Calculated properties

[r2SCAN meta-GGA] Ti6TaBi [No. 38]: formation enthalpy = -0.04 eV/atom
[r2SCAN meta-GGA] YCoIrB2 [No. 119]: formation enthalpy = -0.65 eV/atom
[r2SCAN meta-GGA] K2Pd3Ag [No. 166]: formation enthalpy = -0.09 eV/atom
[r2SCAN+rVV10] Pb2(AsF6)(HF2)F2 [No. 2]: formation enthalpy = -2.41 eV/atom
[r2SCAN+rVV10] Ba2SnAs2 [No. 127]: formation enthalpy = -1.00 eV/atom
[r2SCAN+rVV10] RbKHg2Br6 [No. 146]: formation enthalpy = -1.10 eV/atom
[r2SCAN meta-GGA] KTbMo2O8 [Pbcn]: formation enthalpy = -2.65 eV/atom
[r2SCAN meta-GGA] Hf4ZrTi3 [No. 25]: formation enthalpy = 0.03 eV/atom
[r2SCAN meta-GGA] Ca2Sb2O7 [Fd-3m]: formation enthalpy = -2.33 eV/atom
[r2SCAN meta-GGA] Ra3Si2B6O16 [P-1]: formation enthalpy = -2.93 eV/atom
[r2SCAN meta-GGA] Nb5Rh4Pt [No. 123]: formation enthalpy = -0.50 eV/atom
[r2SCAN+U] AgCu2NiCl6 [No. 2]: formation enthalpy = -0.74 eV/atom
[r2SCAN meta-GGA] VFe5 [No. 123]: formation enthalpy = -0.07 eV/atom
[r2SCAN meta-GGA] ZrMnPt2 [I4/mmm]: formation enthalpy = -0.91 eV/atom
[r2SCAN meta-GGA] Zr5Sn2C3 [R-3m]: formation enthalpy = -0.92 eV/atom
[r2SCAN meta-GGA] TlCuMnS2 [No. 119]: formation enthalpy = -0.68 eV/atom
[r2SCAN meta-GGA] ScFeRh2Sb2 [No. 31]: formation enthalpy = -0.66 eV/atom
[r2SCAN meta-GGA] Ti2CoP [No. 11]: formation enthalpy = -0.85 eV/atom
[r2SCAN meta-GGA] ZrTiSb2 [P21]: formation enthalpy = -0.64 eV/atom
[r2SCAN+U] CuMg14ZnO16 [Pmmm]: formation enthalpy = -2.81 eV/atom
[r2SCAN+U] Li4NiCo3(PO4)4 [Pm]: formation enthalpy = -2.28 eV/atom
[r2SCAN meta-GGA] Ti6RhGa [Amm2]: formation enthalpy = -0.34 eV/atom
[r2SCAN meta-GGA] ScZrFe2Ge2C [No. 8]: formation enthalpy = -0.53 eV/atom
[r2SCAN+rVV10] (Cl2)(AsF6) [No. 12]: formation enthalpy = -1.69 eV/atom